Simulation summary

formula & case & functional & remark & result \\
\hline
one CH4 molecule on free-standing graphene with a 16-atom hole (four rings, fused as in pyrene) whose 10 rim atoms are replaced by O & - & HSE06-D3(BJ) on r2SCAN+rVV10 geometries & r2SCAN+rVV10 missed its lab check on the few such cases measured & E(physisorbed system) − E(clean surface) − E(free adsorbate) -0.118 eV \\
bare GaAs(110) & reaction As4(g) → As4* (adsorption of a growth species), surface cell area 1.35 nm² & rev-vdW-DF2//r2SCAN+rVV10 & not checked against measurements & energy of adsorption (negative when energetically favourable) -0.68 eV \\